Computed values

cubic magnesium monoxide [Fm-3m], vacancy on the magnesium sublattice (V_Mg), charge -1, spin 1/2, about C4v symmetry, nucleus: Mg with 6 O at 2.02 to 2.15 Å, 2.15 Å from the atom with the most spin, mean of 4 alike by r2SCAN on HSE06 geometries (remark: HSE06, which gave the structure, may spread the hole too far) → quadrupole coupling eQVzz/h of ²⁵Mg 2.51 MHz, net spin on the atom (in its Voronoi cell) -0.005 electrons